Calculated properties

r2SCAN+rVV10 gives Y6Ge3TeSe2 (space group C2/m) an average Bader volume per Y atom of 16.2 Å^3, an average Bader volume per Ge atom of 34.7 Å^3, an average Bader volume per Te atom of 39.0 Å^3 and an average Bader volume per Se atom of 33.9 Å^3.
r2SCAN+U gives LaZnFeSnO6 (space group Pc) an average Bader volume per La atom of 17.2 Å^3, an average Bader volume per Zn atom of 11.0 Å^3, an average Bader volume per Fe atom of 7.9 Å^3, an average Bader volume per Sn atom of 9.9 Å^3 and an average Bader volume per O atom of 12.9 Å^3.
r2SCAN predicts that Y12Ni6Te (space group Im-3) has an average Bader volume per Y atom of 20.7 Å^3, an average Bader volume per Ni atom of 26.6 Å^3 and an average Bader volume per Te atom of 45.4 Å^3.
r2SCAN+U predicts that Rb2KUCl6 (space group C2/m) has an average Bader volume per Rb atom of 31.0 Å^3, an average Bader volume per K atom of 21.1 Å^3, an average Bader volume per U atom of 21.6 Å^3 and an average Bader volume per Cl atom of 38.9 Å^3.
r2SCAN predicts that ZrMnGe2 (space group P4/nmm) has an average Bader volume per Zr atom of 14.5 Å^3, an average Bader volume per Mn atom of 13.1 Å^3 and an average Bader volume per Ge atom of 20.6 Å^3.
r2SCAN+rVV10 predicts that plutonium tetrachloride (space group P2/c) has an average Bader volume per Pu atom of 18.3 Å^3 and an average Bader volume per Cl atom of 32.5 Å^3.
r2SCAN gives La2Ni12P7 (space group P-6) an average Bader volume per La atom of 18.3 Å^3, an average Bader volume per Ni atom of 10.8 Å^3 and an average Bader volume per P atom of 14.7 Å^3.
r2SCAN predicts that Hf3Zr3FeTe2 (space group P-62m) has an average Bader volume per Hf atom of 18.1 Å^3, an average Bader volume per Zr atom of 17.8 Å^3, an average Bader volume per Fe atom of 21.4 Å^3 and an average Bader volume per Te atom of 29.5 Å^3.
r2SCAN gives Ru2TaSn (space group I4/mmm) an average Bader volume per Ru atom of 17.5 Å^3, an average Bader volume per Ta atom of 13.3 Å^3 and an average Bader volume per Sn atom of 15.6 Å^3.
r2SCAN predicts that Ta2MoRh (space group P4/mmm) has an average Bader volume per Ta atom of 14.6 Å^3, an average Bader volume per Mo atom of 17.1 Å^3 and an average Bader volume per Rh atom of 18.9 Å^3.
r2SCAN gives TiCu2 (space group Cmcm) an average Bader volume per Ti atom of 10.5 Å^3 and an average Bader volume per Cu atom of 14.4 Å^3.
r2SCAN predicts that MgAg3 (space group P6_3/mmc) has an average Bader volume per Mg atom of 6.2 Å^3 and an average Bader volume per Ag atom of 21.2 Å^3.
r2SCAN predicts that LaRh6Sb4 (space group P-6m2) has an average Bader volume per La atom of 21.0 Å^3, an average Bader volume per Rh atom of 18.0 Å^3 and an average Bader volume per Sb atom of 18.5 Å^3.
r2SCAN predicts that Ti4NbN (space group C2/c) has an average Bader volume per Ti atom of 13.5 Å^3, an average Bader volume per Nb atom of 26.3 Å^3 and an average Bader volume per N atom of 11.2 Å^3.
r2SCAN+U gives perovskite KVF3 (space group Pm-3m) an average Bader volume per K atom of 18.5 Å^3, an average Bader volume per V atom of 9.9 Å^3 and an average Bader volume per F atom of 14.1 Å^3.
r2SCAN predicts that Mg2Pt9Ga (space group P4/mmm) has an average Bader volume per Mg atom of 4.9 Å^3, an average Bader volume per Pt atom of 17.9 Å^3 and an average Bader volume per Ga atom of 10.2 Å^3.